Computed values

DFT-r2SCAN gives a N vacancy defect (VN) in GaN (gallium nitride) (total magnetic moment 0 μB for q = +3 and 1 μB for q = +2) (remark: one charge is never the lowest (negative U); one charge would lose its carrier to a band; such values missed their lab check) an emission bandwidth at 0 K for electron capture by a center of charge +3 of 0.40 eV.
HISS gives an Ag-on-Hf substitution (AgHf) in baddeleyite-type hafnium oxide (total magnetic moment 1 μB for q = -2 and 0 μB for q = -3) (remark: such values missed their lab check) an emission bandwidth at 0 K for electron capture by a center of charge -2 of 0.51 eV.
HISS gives Si on N's site next to a vacancy of N in β-Si3N4 [P63/m] (on the N site with 3 Si neighbours at a mean 1.74 Å and the N site with 3 Si neighbours at a mean 1.74 Å, net spin 1 μB at charge -1 and 0 μB at charge -2) (remark: one charge is never the lowest (negative U); such values missed their lab check) an emission bandwidth at 0 K for electron capture by a center of charge -1 of 0.50 eV and a spectral width of the emission at T = 0 K (h⁺ capture, initial q = -2) of 0.54 eV.
DFT-r2SCAN gives a Sc-on-Si substitution (ScSi) in 4H-silicon carbide (quasi-cubic Si site, spin moment 1 μB in charge state 0 and 0 μB in charge state -1) (remark: such values missed their lab check) an emission bandwidth at 0 K for electron capture by a center of charge 0 of 0.36 eV.
DFT-HSE06 predicts that a substitutional Te atom (TeSi) in Si (silicon) (total magnetic moment 1 μB for q = +1 and 0 μB for q = 0) (remark: such values missed their lab check) has an emission bandwidth at 0 K for electron capture by a center of charge +1 of 0.05 eV and a spectral width of the emission at T = 0 K (h⁺ capture, initial q = 0) of 0.06 eV.